{"formula": "bare molybdenum(110)", "case": "MoO2Cl2 adsorbed on a full inhibitor layer of phenol (bound by phenol → C6H5O* + ½ H2; 2.6 per nm²), lateral cell area: 1.54 nm²", "xc": "r²SCAN+rVV10", "nearest-neighbor distance from the molecule's O to surface Mo [angstrom]": 2.09, "shortest distance from the molecule's Mo to an inhibitor's C [angstrom]": 2.16, "height of the precursor Mo atom above the topmost heavy atom of the undisturbed layer [angstrom]": 1.3, "net Bader charge of the adsorbed molecule [e]": -0.96}